Calculated properties

Formula; System; Functional; Remark; Result
α-cristobalite SiO2(101) with 4.9 single silanols per nm²; "band of the bend of CH bonded to two C and Ru (mixed with the Si-O stretch of OH bonded to Ru and Si; the 5th highest in wavenumber of 5 such; 6 modes per cell) at the reacting site before the step O-Ru(C5H5)* + H2O + H2O → O-Ru(OH)* + CpH + H2O (earlier: RuCp2 binds at O-H and loses Cp as CpH), 1.6 nm² cell"; GGA-PBEsol; such values missed their lab check in r2SCAN+rVV10; intensity-weighted centroid of the harmonic frequencies 819 cm^-1
amorphous InGaZnO4 slab bearing 6.9 OH per square nanometer of surface; loss peak (mostly the symmetric C-H stretch of CH2 bonded to C and N) in the infrared difference spectrum (after less before, reacting groups only, field normal to the surface, 20 cm-1 line width) of the step O-H* + O-SiH2(NEt2)* → (O)2SiH2* + HNEt2 (earlier: SiH2(NEt2)2 binds at O-H and loses NEt2 as HNEt2), computational cell 1.2 nm² in area; r²SCAN+rVV10; "such values missed their lab check in r2SCAN+rVV10; one small patch, and a learned potential made the glass; the product may have lower forms"; ω_harm 2984 cm^-1